First-principles data

| formula | space group | method | mixing enthalpy with respect to C2/m SnSi4 and C2/m SnGe4 [meV/atom] |
|---|---|---|---|
| ordered Sn0.2Si0.2Ge0.6 | C2/m, No. 12 | DFT-HSE06 | 2.547 |